Calculated properties

* TaCeC2 (#12): r²SCAN, harmonic min. optical phonon freq. at Γ (DFT-r2SCAN, neg. if imag.) 120 cm^-1, r2SCAN maximum zone-center phonon frequency without the nonanalytic correction 678 cm^-1, r2SCAN frequency of the softest cell-doubling mode (imaginary shown as negative) 83 cm^-1, r²SCAN minimum phonon frequency (negative if imaginary, otherwise set to 0) 0 cm^-1, highest lattice vibrational frequency from the r2SCAN meta-GGA 726 cm^-1, ⟨ωph⟩ (r2SCAN) 316 cm^-1
* ErNa3Cl6 (#70): r²SCAN+rVV10, harmonic min. optical phonon freq. at Γ (DFT-r2SCAN, neg. if imag.) 34 cm^-1, r2SCAN maximum zone-center phonon frequency without the nonanalytic correction 267 cm^-1, r2SCAN frequency of the softest cell-doubling mode (imaginary shown as negative) 21 cm^-1, r²SCAN minimum phonon frequency (negative if imaginary, otherwise set to 0) 0 cm^-1, highest lattice vibrational frequency from the r2SCAN meta-GGA 284 cm^-1, ⟨ωph⟩ (r2SCAN) 153 cm^-1